Computed values

Calculations on a sheet of Ga2TeSe in C2/m (1 layer) with PET-OMAD-S+D3(BJ) (machine-learned potential) yield an E_f of -0.27 eV atom⁻¹.
Calculations on TiSTe in P2/m with rVV10 yield an E_f of -1.04 eV atom⁻¹.
With DFT (PBEsol), we obtain for Nb6Mo5Pt in Immm an E_f of -0.21 eV atom⁻¹.
Calculations on ordered Sb₂S₀.₅Se₀.₅Te₂ in Cm with LAK (remark: doubtful: it includes the strain energy of another functional's geometry) yield an E_f of -0.05 eV atom⁻¹.
With r2SCAN meta-GGA, we obtain for Cr₄GeC₂As in P-6m2 (remark: doubtful: it includes the strain energy of another functional's geometry) an E_f of 0.01 eV atom⁻¹.
With HSE06+D3(BJ), we obtain for Sn₃TaS₈ in C2/m (remark: doubtful: it includes the strain energy of another functional's geometry) an E_f of -0.72 eV atom⁻¹.
Calculations on Al₂Ag₂Ba in P4/nmm with r2SCAN meta-GGA yield an E_f of -0.21 eV atom⁻¹.
Calculations on BiMgRb in P4/nmm with DFT-LDA (remark: doubtful: it includes the strain energy of another functional's geometry) yield an E_f of -0.54 eV atom⁻¹.
Calculations on LaPS in Pnma with DFT (PBEsol) yield an E_f of -1.71 eV atom⁻¹.
With revTPSS, we obtain for antiperovskite SnCa₃O in Pm-3m (remark: doubtful: it includes the strain energy of another functional's geometry) an E_f of -1.69 eV atom⁻¹.
With PET-MAD-S 1.6 (machine-learned potential), we obtain for SnRaLiNaSe₄ in I-4 an E_f of -1.30 eV atom⁻¹.
Calculations on Mg₆Ca₃SbP₂As₃ in P31m with PBEsol+D3(BJ) (remark: doubtful: it includes the strain energy of another functional's geometry) yield an E_f of -0.91 eV atom⁻¹.
Calculations on Nb₂Se in C2/m with MS0 (remark: doubtful: it includes the strain energy of another functional's geometry) yield an E_f of -0.54 eV atom⁻¹.
Calculations on Zn₂Pt₄MgGe in P4/mmm with DFT (PBEsol) yield an E_f of -0.56 eV atom⁻¹.
With WC, we obtain for Co₂Mo in Cmcm (remark: doubtful: it includes the strain energy of another functional's geometry) an E_f of 0.00 eV atom⁻¹.
With AM05, we obtain for Zr2Mo3Si4 in P21/c (remark: doubtful: it includes the strain energy of another functional's geometry) an E_f of -0.80 eV atom⁻¹.
With DFT-LDA, we obtain for Pt₃Co in Pmmm (remark: doubtful: it includes the strain energy of another functional's geometry) an E_f of 0.01 eV atom⁻¹.
Calculations on Ni₂Co₂Fe₃Mn₃ in P4mm with DFT (PBEsol) (remark: doubtful) yield an E_f of 0.01 eV atom⁻¹.
With PET-MAD-S 1.6 (machine-learned potential), we obtain for Al₂AuTi₃ in Cmmm an E_f of -0.48 eV atom⁻¹.
Calculations on Al₃Ni₂Rh in P4/mmm with MACE-MPA-0 (machine-learned potential) yield an E_f of -0.80 eV atom⁻¹.
With r2SCAN+D3(BJ), we obtain for Al₆P₅Sb in C2 an E_f of -0.61 eV atom⁻¹.
Calculations on TiFePt2 in I4/mmm with PET-OMat-S (machine-learned potential) yield an E_f of -0.68 eV atom⁻¹.
With DFT (PBEsol), we obtain for ordered Ta₀.₅Nb₀.₅AlF₅ in C2/m (remark: doubtful: it relaxed to a cell whose proportions differ from the given one's by over 8%) an E_f of -2.48 eV atom⁻¹.
With DFT (PBEsol), we obtain for ordered Ta₀.₅Nb₀.₅NiAl₂ in Cm an E_f of -0.24 eV atom⁻¹.
Calculations on PtSrBaGe in R3m with mBEEF (remark: doubtful: it includes the strain energy of another functional's geometry) yield an E_f of -0.79 eV atom⁻¹.
With PET-MAD-S 1.6 (machine-learned potential), we obtain for PdLaMg in P-62m an E_f of -0.68 eV atom⁻¹.
With PET-OMat-S (machine-learned potential), we obtain for MnNbLaGe₂ in I-4m2 an E_f of -0.50 eV atom⁻¹.
With SCAN+rVV10, we obtain for Y₆SiC₂I₆ in C2/m (remark: doubtful: it includes the strain energy of another functional's geometry) an E_f of -1.37 eV atom⁻¹.
With DFT (PBEsol), we obtain for PtAg₃Ta in Cm an E_f of -0.02 eV atom⁻¹.
With rVV10, we obtain for an isolated sheet of PbInClI₂ in Cmcm (1L) an E_f of -0.87 eV atom⁻¹.
With MS1, we obtain for In8Te2Se3S3 in Cm (remark: doubtful: it includes the strain energy of another functional's geometry) an E_f of -0.47 eV atom⁻¹.
With PET-MAD-S 1.6 (machine-learned potential), we obtain for W₂V₂TaSi₁₀ in I4/mmm an E_f of -0.36 eV atom⁻¹.